the reaction CH3CH(CH2)NCHCNC(CH2)CH3* → CH3C(CH2)NCCHN* + CH3CHCH2* on Ni-terminated δ-Ni2Si(100) (axes b < a < c) was studied in RPBE//rev-vdW-DF2, where its activation barrier relative to the adsorbed reactant equals 1.05 eV.
Within optB88-vdW//rev-vdW-DF2, *NBN → *BN + *N over Rh(211) (remark: the same calculation in rev-vdW-DF2 missed its lab check; the barrier may be too low, as DFT didn't follow the whole path) is found to have an activation barrier relative to the adsorbed reactant of 0.66 eV.
Within optB88-vdW//rev-vdW-DF2, CNH2* → NH2* + C* on Ru(10-11) (remark: the same calculation in rev-vdW-DF2 missed its lab check) is found to have an activation barrier relative to the adsorbed reactant of 1.13 eV.
CH2CHCCH_ads → CH2CHCC_ads + H_ads on aluminum-terminated Al3Ta(110) was studied in r²SCAN+rVV10//rev-vdW-DF2 (remark: the same calculation in rev-vdW-DF2 missed its lab check), where its activation barrier relative to the adsorbed reactant equals 1.26 eV and its transition-state energy referenced to the vapour-phase reactant equals -0.95 eV.
the reaction AlH2(Cp)* → AlH(Cp)* + H* on Al-terminated Al3Ti(110) was studied in optB88-vdW//rev-vdW-DF2 (remark: the same calculation in rev-vdW-DF2 missed its lab check), where its activation barrier relative to the adsorbed reactant equals 0.51 eV and its transition-state energy referenced to the vapour-phase reactant equals -1.68 eV.
the reaction Ni(CH3C(O)CHC(CH2)O)(acac)* → Ni(acac)* + CH3C(O)CHC(CH2)O* on Ni(111) (acac: acetylacetonate) was studied in rev-vdW-DF2 (remark: this method missed its lab check), where its activation barrier relative to the adsorbed reactant equals 0.98 eV.
Within r²SCAN+rVV10//rev-vdW-DF2, the reaction Al(C2H5)3F* → Al(C2H5)3* + F* on Al-terminated γ-TiAl(110) (remark: the same calculation in rev-vdW-DF2 missed its lab check; the surface itself rearranges; DFT didn't follow the whole path; the slab's lower magnetic state isn't used) is found to have an activation barrier relative to the adsorbed reactant of 0.89 eV.
the reaction CNH* → NH* + C* on Si-terminated tetragonal MoSi2(112) was studied in rev-vdW-DF2 (remark: this method missed its lab check; the barrier may be too low, as DFT didn't follow the whole path), where its activation barrier relative to the adsorbed reactant equals 1.03 eV.
the decomposition of surface-bound HCHO to surface-bound HCO and H on Ir(111) with 3.9 coadsorbed CH per nm² (1.03 nm² cell) was studied in RPBE//rev-vdW-DF2 (remark: the saddle is mainly another motion than the bond's breaking), where its activation barrier relative to the adsorbed reactant equals 0.18 eV and its E_a of the reverse step, with the products adsorbed apart as the reference equals 0.74 eV.
Within r²SCAN+rVV10//rev-vdW-DF2, the reaction cyclo[C(CCH)CHCHCHCHCH]* → cyclo[C(CCH)CCHCHCHCH]* + H* on Mo(110) precovered with 10.7 O per nm² (1.12 nm² cell) (remark: the same calculation in rev-vdW-DF2 missed its lab check on clean surfaces' barriers; the layer rearranges into a higher form than its reference, and a lower one may exist; the layer has a lower arrangement that the search missed) is found to have an activation barrier relative to the adsorbed reactant of 1.43 eV.
Within optB88-vdW//rev-vdW-DF2, splitting of chemisorbed CHNH2 into adsorbed CHNH and a hydrogen adatom on Si-terminated WSi2(112) with the tetragonal structure (remark: the same calculation in rev-vdW-DF2 missed its lab check; the surface itself rearranges) is found to have an activation barrier relative to the adsorbed reactant of 0.93 eV.
Within optB88-vdW//rev-vdW-DF2, the reaction Ru(acac)2(CO)* → Ru(acac)2* + CO* on Ru/Si-terminated CsCl-type RuSi(110) (acac: acetylacetonate) (remark: the same calculation in rev-vdW-DF2 missed its lab check) is found to have an activation barrier relative to the adsorbed reactant of 1.06 eV.
Within rev-vdW-DF2, *CH3CH(CH3)OH → *CH3CH(CH3)O + *H over Cu(111) (remark: this method missed its lab check) is found to have an activation barrier relative to the adsorbed reactant of 1.09 eV and a transition-state energy referenced to the vapour-phase reactant of 0.55 eV.
chlorine loss from adsorbed TiCl3 (TiCl3* → TiCl2* + Cl*) on the Si/Ti-terminated C54-TiSi2(131) slab with bulk axes a < b < c was studied in optB88-vdW//rev-vdW-DF2 (remark: the same calculation in rev-vdW-DF2 missed its lab check), where its activation barrier relative to the adsorbed reactant equals 0.77 eV.
Within rev-vdW-DF2, the dissociation of SiI2OC(CH3)(CHC(CH3)(O))* into SiIOC(CH3)(CHC(CH3)(O))* and I* on Si-terminated IrSi(011) (lattice parameters b < a < c) (remark: this method missed its lab check) is found to have an activation barrier relative to the adsorbed reactant of 0.20 eV.
MoNCl2* dissociation to MoCl2* and N* on β-Mo2N(001) (Mo/N termination) was studied in rev-vdW-DF2 (remark: this method missed its lab check; the saddle has no imaginary mode on a rigid slab; an earlier saddle may be higher), where its activation barrier relative to the adsorbed reactant equals 1.25 eV.
Within optB88-vdW//rev-vdW-DF2, the reaction Ti(CH3CH(CH3)O)2(NH3)* → Ti(CH3CH(CH3)O)(NH3)* + CH3CH(CH3)O* on N/Ti-terminated TiN(100) (remark: the same calculation in rev-vdW-DF2 missed its lab check; the top lies below the separated reactants or products) is found to have an activation barrier relative to the adsorbed reactant of 1.46 eV.
the reaction cyclo[CH(SiI3)CHCHCHCH]* → cyclo[CH(SiI2)CHCHCHCH]* + I* on Si-terminated MnP-type RhSi(011) (axes b < a < c) was studied in optB88-vdW//rev-vdW-DF2 (remark: the same calculation in rev-vdW-DF2 missed its lab check; the barrier may be too low, as DFT didn't follow the whole path), where its activation barrier relative to the adsorbed reactant equals 0.63 eV and its transition-state energy referenced to the vapour-phase reactant equals -1.33 eV.
Within r²SCAN+rVV10//rev-vdW-DF2, the reaction SiBr3I* → SiBr2I* + Br* on Si-terminated ZrSi2(021) (axes c < a < b) (remark: the same calculation in rev-vdW-DF2 missed its lab check; the path may rise further; only an estimate, as no saddle converged) is found to have an activation barrier relative to the adsorbed reactant of 0.03 eV and a transition-state energy referenced to the vapour-phase reactant of -0.64 eV.
Within optB88-vdW//rev-vdW-DF2, *CH3CH2CH2C → *CH3CH2CHC + *H over Co(0001) (remark: the same calculation in rev-vdW-DF2 missed its lab check) is found to have an activation barrier relative to the adsorbed reactant of 0.62 eV.
the reaction Ta(HF)(NH)F* → Ta(NH)F* + HF* on N-terminated ε-TaN(10-11) was studied in optB88-vdW//rev-vdW-DF2 (remark: the same calculation in rev-vdW-DF2 missed its lab check; freeing the products takes more than this barrier; a reactant or product has no intact minimum), where its activation barrier relative to the adsorbed reactant equals 0.36 eV.
the surface reaction CH3N* → CH3* + N* on the Si-terminated PtSi(011) surface (axes b < a < c) was studied in r²SCAN+rVV10//rev-vdW-DF2 (remark: the same calculation in rev-vdW-DF2 missed its lab check; the surface itself rearranges), where its activation barrier relative to the adsorbed reactant equals 2.44 eV.
SiH2_ads → SiH_ads + H_ads on silicon-terminated NiSi2(111) was studied in rev-vdW-DF2 (remark: this method missed its lab check), where its activation barrier relative to the adsorbed reactant equals 0.39 eV.
the reaction CH3C(CH)CH2* → CH3C(C)CH2* + H* on Al-terminated RuAl(100) was studied in optB88-vdW//rev-vdW-DF2 (remark: the same calculation in rev-vdW-DF2 missed its lab check), where its activation barrier relative to the adsorbed reactant equals 1.11 eV.
the reaction H2* → 2 H* on Al-terminated θ-CuAl2(001) precovered with 2.7 (Cp) per nm² (1.83 nm² cell) was studied in RPBE//rev-vdW-DF2, where its activation barrier relative to the adsorbed reactant equals 1.37 eV, its E_a of the reverse step, with the products adsorbed apart as the reference equals 1.17 eV and its transition-state energy referenced to the vapour-phase reactant equals 1.42 eV.
the breakup of surface-bound CH3CHCH into an adsorbed CH3CCH fragment and one hydrogen adatom on the scandium/silicon-terminated (010) face of ScSi (c the shortest axis, b the longest) was studied in rev-vdW-DF2 (remark: this method missed its lab check; the program warned about an electronic state), where its activation barrier relative to the adsorbed reactant equals 1.19 eV.
Within optB88-vdW//rev-vdW-DF2, cyclo[CH(SiI3)CHCHCHCH]* → Cp(ads) + SiI3* on the Si-terminated (10-12) surface of NbSi2 (remark: the same calculation in rev-vdW-DF2 missed its lab check) is found to have an activation barrier relative to the adsorbed reactant of 0.75 eV and a transition-state energy referenced to the vapour-phase reactant of -0.78 eV.
the reaction SiBrI3* → SiBrI2* + I* on Si-terminated TaSi2(10-12) was studied in r²SCAN+rVV10//rev-vdW-DF2 (remark: the same calculation in rev-vdW-DF2 missed its lab check), where its activation barrier relative to the adsorbed reactant equals 0.24 eV and its transition-state energy referenced to the vapour-phase reactant equals -0.48 eV.